Computed values

rigid-ion Morse (force field) predicts that Ca4Ti3O10 (I4/mmm) has a modulus of rigidity (Hill average) of 86.98 GPa, a Hill-averaged Young's modulus of 221.0 GPa, a C11 of 263.4 GPa, a C12 of 102.3 GPa, a C13 of 112.5 GPa and a C33 of 262.8 GPa. PBEsol gives orthorhombic MgHF (#31) an effective mass of electrons of 0.75 m0. PET-MAD-S 1.6 (machine-learned potential) predicts that rhombohedral intermetallic Y3Ag2Al7 (#166) has a cell volume per atom of 19.4 Å^3/atom. BEEF-vdW gives monoclinic La6PAs5 (#12) (+3% shear, axes [001] and [010]) a N(E) within ~0.4 eV of E_F of 0.136 states/eV per atom, a strain energy E_s of 3.394 meV atom⁻¹ and a shear stress σ_s of 1.216 GPa. LDA (VWN) predicts that cubic intermetallic RuZn7 (#225) has a N(E) within ~0.2 eV of E_F of 0.488 states/eV per atom. HSE06 predicts that tetragonal LuVNO (#123) ((001) in-plane biaxial strain of +4.5%) has a net magnetic moment μ of 0.00 Bohr magnetons per atom. PET-OMAD-S (machine-learned potential) predicts that tetragonal intermetallic Rh3Pt5 (#119) has a heat of formation of -0.03 eV per atom. HSEsol predicts that Nb3MnSi2Sn2 (P-6m2) (on the lattice of Nb3TiSi2Sn2) has a theoretical energy gap of 0.00 eV. r²SCAN predicts that TaPd6Zn (P4/mmm) (at 6 GPa) has a lattice parameter a of 3.885 angstrom, a unit-cell edge length c of 7.662 angstrom, a crystal density of 12.71 g/cm^3, a mean distance to the closest neighbouring atom of 2.723 angstrom, a distance from zinc to the closest atom in its first coordination shell of 2.737 angstrom and a longest Zn–neighbour distance in the first coordination sphere of 2.747 angstrom. HSE06 gives triclinic lutetium scandium iridium oxide (Lu4Sc2IrO12) (#1) (remark: doubtful: it includes the strain energy of another functional's geometry) a heat of formation of -3.04 eV per atom. PBEsol predicts that CaAu5Si2 (Immm) (+1% uniaxial strain along [010]) has a cell volume per atom of 18.6 Å^3/atom. HSE06+D3 gives C9H9NO2 (P-1) (+2.4% biaxial strain in the (001) plane, other dimensions held) a mean distance to the closest neighbouring atom of 1.132 angstrom, a distance from nitrogen to the closest atom in its first coordination shell of 1.010 angstrom and a longest N–neighbour distance in the first coordination sphere of 1.023 angstrom. optB86b-vdW gives orthorhombic ruthenium palladium iridium silicide (RuPd4IrSi3) (#38) a N(E) within ~0.2 eV of E_F of 0.582 states/eV per atom. r²SCAN gives rhombohedral intermetallic Ag6Cu (#148) an incompressibility of 109 GPa. PBEsol predicts that Mg4La4BiP3O2 (Amm2) has a Debye temperature from elastic constants of 362.5 K. SevenNet-0 (machine-learned potential) gives cubic rubidium cesium yttrium fluoride (Rb2CsYF6) (#225) a heat of formation of -3.23 eV per atom. HSE06 gives trigonal intermetallic Ni2AuIn2 (#156) (at a pressure of 8 GPa) a N(E) within ~0.2 eV of E_F of 0.335 states/eV per atom. r²SCAN gives cubic cobalt indium oxide (Co6InO8) (#225) a cell volume per atom of 12.1 Å^3/atom. PBEsol gives monoclinic cadmium mercury zinc telluride (CdHgZn2Te4) (#6) ((001) in-plane biaxial strain of +2.4%) a strain energy E_s of 8.066 meV atom⁻¹ and an average in-plane stress (tensile positive) of 1.770 GPa. PET-OMAD-S (machine-learned potential) predicts that trigonal PbCd2SeTe2 (#156) (at a pressure of 1 GPa) has a cell volume per atom of 34.5 Å^3/atom. r²SCAN predicts that orthorhombic LaScO2Se (#63) (uniaxially strained by +1.2% along [100]) has a cell volume per atom of 18.2 Å^3/atom. r2SCAN+SOC predicts that tetragonal intermetallic Ta5W4Mo (#123) (remark: doubtful: it includes the strain energy of another functional's geometry) has a heat of formation of -0.12 eV per atom. WC gives cubic intermetallic HfFe4Pt (#216) (all spins aligned parallel) a cell volume per atom of 13.0 Å^3/atom. HSE06 gives HgTe (P63/mmc) (at 1 GPa) (remark: doubtful: it relaxed to a cell whose proportions differ from the given one's by over 8%) a N(E) within ~0.2 eV of E_F of 0.250 states/eV per atom and an average Fermi velocity of 1.854 10⁵ m/s.